We ran r2SCAN ΔSCF on r2SCAN+rVV10 geometries on a surface Hf atom (bonded to 6 O, and to Cl of the adsorbate; 1.9 Å below the adsorbate-free surface's top heavy atom; one of 2 alike) beside the adsorbed product of the step O-H* + Si2Cl6 → O-Si(SiCl3)Cl2* + HCl (SiCl3 = trichlorosilyl) on monoclinic HfO<sub>2</sub>(-111) hydroxylated to 2.3 bridged and 2.3 terminal OH groups/nm² (coverage 0.76 × 10¹⁴ cm⁻²) (remark: its lab check passed, but had no case like this; its calibration, in a metal, may not carry over; the product may have lower forms; less sure, as electrons probably drifted into a level that the hole pulls down; less sure for a transition metal in a compound) and found that its hafnium 4f7/2 ionisation energy referred to the adsorbate-free surface's vacuum level after calibration against a single measured line is 21.51 eV.